DFT results

At the r²SCAN level, Mg₃Sr₂Zn₆ (Cmmm) shows a volume of 23.6 Å³/atom.